Calculated properties

| formula | space group | system | theory | remark | DSS [MHz] | magnitude of the zero-field splitting parameter E (spin-spin contribution only) [MHz] |
|---|---|---|---|---|---|---|
| 4H-silicon carbide | P6₃mc | complex formed by a vacant C site and a vacant Si site, 4H polytype, charge 0, spin 1, on the hexagonal site of Si and the quasi-cubic site of C, about Cs symmetry | DD-PBE0 on HSE06 geometries | such values missed their lab check; the ground state is unsure; not corrected for spin contamination; values under 150 MHz may be the supercell's | 1787 | 56 |
| alpha-quartz silica | - | complex formed by substitutional Mg on the Si site and substitutional N on the O site, charge -1, spin 1, about C1 symmetry | DD-PBE0 on HSE06 geometries | such values missed their lab check; not corrected for spin contamination; values under 150 MHz may be the supercell's | 51623 | 43 |
| C (carbon) | Fd3̄m | complex formed by a substitutional As atom and a vacancy, charge +1, spin 1, about D3d symmetry | PBEsol on HSE06 geometries | such values missed their lab check; not corrected for spin contamination | 585 | 0.00 |
| c-silicon | - | complex formed by a substitutional Ga atom and a vacancy, charge -1, spin 1, about C3v symmetry | PBEsol on HSE06 geometries | such values missed their lab check; not corrected for spin contamination | 562 | 0.00 |
| bixbyite indium oxide | - | N interstitial, charge +1, spin 1, about C1 symmetry | DD-PBE0 on HSE06 geometries | such values missed their lab check; not corrected for spin contamination | 33636 | 327 |
| MgO (magnesium oxide) | Fm3̄m | substitutional C on the O site, charge +1, spin 3/2, about Oh symmetry | HSE06 | such values missed their lab check; not corrected for spin contamination; values under 150 MHz may be the supercell's | -1 | 0.00 |
| alpha-quartz GeO2 | P3121 | N on O's site, charge +1, spin 1, about C1 symmetry | HSE06 | such values missed their lab check; a lower, rearranged state exists; not corrected for spin contamination | 51995 | 229 |
| wurtzite aluminum nitride | - | substitutional C on the N site, charge +1, spin 1, about C1 symmetry | PBEsol on HSE06 geometries | such values missed their lab check; not corrected for spin contamination; values under 150 MHz may be the supercell's | 11270 | 51 |